Ti₅PdZn₄ (Pmmm, No. 47) / DFT (r2SCAN) / logarithmic derivative of the magnetic moment with respect to volume: 1.00 / K: 122 GPa
Sc₈Ga₂Al (Immm, No. 71) / DFT (r2SCAN) / logarithmic derivative of the magnetic moment with respect to volume: 0.25 / K: 67.3 GPa
Ba₈AgN₂ (C2/m, No. 12) / r2SCAN+rVV10 / logarithmic derivative of the magnetic moment with respect to volume: -0.23 / K: 7.2 GPa
V6CrGe (Pm-3) / DFT (r2SCAN) / logarithmic derivative of the magnetic moment with respect to volume: 4.60 / K: 179 GPa